DFT results

Cu<sub>3</sub>BSe<sub>4</sub> [I-42m] by r2SCAN+rVV10 => formation energy -0.22 eV/atom
Ti<sub>4</sub>GaC<sub>2</sub> [Cmcm] by r2SCAN meta-GGA => formation energy -0.81 eV/atom
ScRh<sub>2</sub>Si [Cmcm] by r2SCAN meta-GGA => shear modulus 77 GPa, Young's modulus 203 GPa
Hg<sub>16</sub>Cd<sub>15</sub>PtO<sub>16</sub>Se<sub>16</sub> [P1] by r2SCAN meta-GGA => net magnetization 0.00 μB/atom
In3AsTe3 [Cm], carriers: both by HSE06 hybrid DFT => effective mass m* of electrons along the axis of smallest mass from the HSE06 hybrid functional 0.08 m0, m<sub>e</sub>* (HSE06, heaviest direction) 0.11 m0, assured conduction-band density of states effective mass at the HSE06 level 0.09 m0, electron complexity factor (HSE06) 0.8, assured electron Fermi-surface complexity factor N<sub>v</sub>*K* at the HSE06 level 0.8, smallest HSE06 direct gap between the first and second conduction bands near the band edge 0.92 eV
ordered Mg<sub>0.5</sub>Cd<sub>0.4375</sub>Zn<sub>0.0625</sub>Se<sub>0.5</sub>S<sub>0.5</sub> [Cm] by HSEsol => formation energy -1.13 eV/atom
Mg<sub>9</sub>Ge<sub>5</sub> [P6<sub>3</sub>/m] by r2SCAN meta-GGA => net magnetization 0.00 μB/atom
BaLaCuSe<sub>3</sub> [Pnma] by the study of doping limits (r2SCAN, against HSE06's band edges) => n-type doping limit (E<sub>CBM</sub> − E<sub>F</sub>) 0.38 eV, E<sub>pin</sub>(p-type) − E<sub>VBM</sub> 0.00 eV
RaSrAuSi<sub>3</sub> [Fmmm] by r2SCAN meta-GGA => crystallographic density D<sub>x</sub> 6.36 g/cm^3, decomposition energy (negative if stable) 28 meV per atom, cohesive energy per atom 4.03 eV/atom, total density of states (TDOS) at E<sub>F</sub> 0.15 per eV per atom
CsErZnTe<sub>3</sub> [Cmcm], (010) slab by r2SCAN meta-GGA (remark: 4f levels left out) => IP 2.60 eV
CaSc<sub>4</sub>O<sub>6</sub> [Cmcm] by r2SCAN meta-GGA => crystallographic density D<sub>x</sub> 4.11 g/cm^3, decomposition energy (negative if stable) 50 meV per atom, cohesive energy per atom 6.67 eV/atom, total density of states (TDOS) at E<sub>F</sub> 0.32 per eV per atom
chalcopyrite-type ZnGeP<sub>2</sub>, Mn<sub>Ge</sub> by the study of a defect (r2SCAN, along one configuration coordinate) => full width at half-maximum (FWHM) of the defect-related PL band at room temperature 0.16 eV
LaBiOS2 [P4/nmm] by optB86b-vdW => formation energy -1.88 eV/atom
LiY(CO<sub>3</sub>)<sub>2</sub> [I-42d] by r2SCAN meta-GGA => compression modulus 123 GPa
Zn2TeS [P-4m2] by r2SCAN+rVV10 => compression modulus 64 GPa
Sc<sub>4</sub>AgCd<sub>3</sub> [P4/mmm], (118) slab by r2SCAN meta-GGA => surface energy γ 1.32 J m-2
LaNiAsO [P4/nmm], (110) slab by RPBE => RPBE adsorption energy of H -0.28 eV, RPBE adsorption energy of S -1.076 eV, RPBE adsorption energy of H relative to that of S 0.80 eV
LiMgGa<sub>4</sub> [P-3m1], (0001) slab by r2SCAN meta-GGA (remark: on (0001), nearest to Ga) => activation barrier E<sub>a</sub> for dissociative adsorption of H<sub>2</sub>(g) calculated with the r2SCAN functional 0.87 eV, kinetic barrier to dissociation of surface-bound H<sub>2</sub> with the r2SCAN meta-GGA 0.97 eV, r2SCAN transition-state energy for H<sub>2</sub> dissociation 0.87 eV, r2SCAN dissociative adsorption energy of H<sub>2</sub> (adjacent fragments) -0.05 eV
SrAl<sub>2</sub>Te<sub>4</sub> [P4/nbm], (310) slab by r2SCAN+rVV10 => surface energy γ 0.41 J m-2
NaPbBi<sub>2</sub> [Cmm2], (111) slab by r2SCAN meta-GGA => surface energy γ 0.30 J m-2
CaCu<sub>4</sub>Sn<sub>2</sub> [I4/mcm], (310) slab by r2SCAN meta-GGA => surface energy γ 0.86 J m-2
Ti3Si4 [Cmcm], (010) surface by r2SCAN meta-GGA => surface energy γ 1.38 J m-2
Ca<sub>4</sub>Ga<sub>2</sub>N [I4<sub>1</sub>/amd] by r2SCAN meta-GGA => net magnetization 0.00 μB/atom
Lu<sub>3</sub>Ga<sub>5</sub>O<sub>12</sub> garnet, Al<sub>i</sub> by r2SCAN, against HSE06's band edges => min(E<sub>T</sub> − E<sub>V</sub>, E<sub>C</sub> − E<sub>T</sub>) for the deepest defect level 1.48 eV
CaAl<sub>2</sub>O<sub>4</sub> [P2<sub>1</sub>] by r2SCAN meta-GGA => shear modulus 50 GPa, Young's modulus 126 GPa
Gd<sub>2</sub>OSeF<sub>2</sub> [P6<sub>3</sub>/m] by r2SCAN meta-GGA => volume per atom 16.6 A^3/atom
SrV<sub>4</sub>O<sub>10</sub> [P-1], neutral Va<sub>V</sub> by r2SCAN+U => change in net spin moment caused by a single vacancy -5 μB
Nb<sub>3</sub>Ni<sub>2</sub> [I4/mmm] by r2SCAN meta-GGA (remark: −0.65 eV on another face) => r²SCAN ΔE<sub>ads</sub>(H) -1.12 eV
Sc<sub>6</sub>Zr<sub>2</sub>O [P-3m1] by r2SCAN meta-GGA => γ (most stable face and termination) 1.38 J m-2, Φ (lowest-energy face, lowest-energy termination) 3.75 eV
Sc2Se2S [C2/m], interstitial Cu by the study of a defect (r2SCAN, against HSE06's band edges) => defect formation energy at mid-gap under the most favorable growth conditions 0.05 eV, midgap interstitial formation energy E<sub>form</sub> relative to the elemental phase 0.05 eV
Sc<sub>8</sub>ZrN<sub>6</sub> [C2/m] by r2SCAN meta-GGA => net magnetization 0.00 μB/atom
cubic Sc<sub>3</sub>In by r2SCAN meta-GGA => crystallographic density D<sub>x</sub> 4.48 g/cm^3, decomposition energy (negative if stable) 17 meV per atom, cohesive energy per atom 3.98 eV/atom, total density of states (TDOS) at E<sub>F</sub> 0.60 per eV per atom [expt.: Sc3In (hexagonal, P63/mmc): density = 4.38 g/cm³]